formula & space group & case & functional & result \\
\hline
rhombohedral Ga$_2$PbBr$_6$ & R3 & -4.5% biaxial strain in the (0001) plane & r²SCAN+D3(BJ) & mean atomic volume 31.2 A^3/atom \\
La3YCo4 & Imm2 & - & DFT-r2SCAN & enthalpy of formation -0.07 eV per atom \\
rhombohedral Ni$_4$Cu$_3$ & R3 & - & PBEsol+SOC & magnetic moment 0.18 Bohr magnetons per atom \\
monoclinic ZnCd$_5$Se$_6$ & C2 & - & PET-OMat-S (machine-learned potential) & mean atomic volume 25.6 A^3/atom \\